Simulation summary

PBEsol gives intermetallic AlNi (space group #166) a D(E) averaged from about 0.2 eV below to about 0.2 eV above E_F of 0.390 states/eV per atom and an average v_F of 6.459 10⁵ m/s. PBE gives Ta6C2N (space group #149) ((0001) plane strained biaxially by -0.75%) a V/N of 13.6 Å^3/atom.